HISS run on Cs2Ca2H2ClF3 (Fmmm) finished: effective mass of electrons = 0.52 m_e
PBEsol run on Ge6SnSi3C6 (Pm) (remark: doubtful: the gap is so narrow that the bands may be inverted) finished: effective mass of electrons = 0.22 m_e
GLLB-SC run on ZrSnSe4 (Cmc21) (remark: doubtful) finished: effective mass of electrons = 0.53 m_e
PBEsol run on GeO2 (Ibam) finished: effective mass of electrons = 0.41 m_e
HSE06 run on Ca2LaInSeS3 (Pm) finished: effective mass of electrons = 0.53 m_e
r²SCAN run on Na2ThAs2 (P-3m1) finished: effective mass of electrons = 0.63 m_e
r²SCAN+D3(BJ) run on Hf3TiS3Se5 (Pm) (remark: doubtful) finished: effective mass of electrons = 0.58 m_e
PBEsol run on Mg2ZnCd3SeSTe4 (Cm) finished: effective mass of electrons = 0.10 m_e
PBEsol run on BeCd4Se2S3 (C2) finished: effective mass of electrons = 0.13 m_e
r²SCAN run on TaOsSb (F-43m) finished: effective mass of electrons = 0.32 m_e
LDA run on InGaSTe (R3m), two-dimensional structure, 2 ML finished: effective mass of electrons = 0.15 m_e
HSE06 run on Sr2CaPbSe4 (P2/m) finished: effective mass of electrons = 0.30 m_e
r²SCAN+D3(BJ) run on Zn3P2O8 (P-1) finished: effective mass of electrons = 0.43 m_e
LDA run on In4TeSe2S (Pm) (remark: doubtful: the gap is so narrow that the bands may be inverted) finished: effective mass of electrons = 0.07 m_e
PBEsol run on MgCdTi2N4 (Pc) finished: effective mass of electrons = 1.19 m_e
HISS+SOC run on PbZnTe2 (P3m1), two-dimensional structure, 1-layer finished: effective mass of electrons = 0.16 m_e